* Ta on Zr's site in free-standing monolayer 1T-ZrS2: HSE06 (remark: a charge is only barely stable; such values missed their lab check) (0/-) defect level above the top of the valence band 2.02 eV, (0/-) defect level below the bottom of the conduction band 0.03 eV, ε(0/-1) vs. vacuum -5.08 eV, (-/2-) defect level above the top of the valence band 2.42 eV, (-/2-) defect level below the bottom of the conduction band -0.36 eV, ε(-1/-2) vs. vacuum -4.69 eV
* monoclinic zirconia in P2$_1$/c, point defect Zn$_\text{i}$: HSE06 (remark: a lower state may be missing; the host's gap may be too narrow; this method missed its lab check) (2+/0) defect level above the top of the valence band 4.24 eV, (2+/0) defect level below the bottom of the conduction band 1.03 eV
* GaAl7N8 in Cm, interstitial W, an ordered alloy: G0W0@r2SCAN + r2SCAN relaxation energies (remark: a lower state may be missing; spin-orbit coupling matters here, and is left out; less sure for a partly filled d or f shell; the host's gap may be too narrow; not converged with the cell's size; not checked against measurements) (+/0) defect level above the top of the valence band 4.02 eV
* 2H-WSe2 in P63/mmc, Pt on W's site: HSE06 (remark: spin-orbit coupling matters here, and is left out; not converged with the cell's size; less sure for a partly filled d or f shell) (+/0) defect level above the top of the valence band 0.22 eV, (+/0) defect level below the bottom of the conduction band 1.29 eV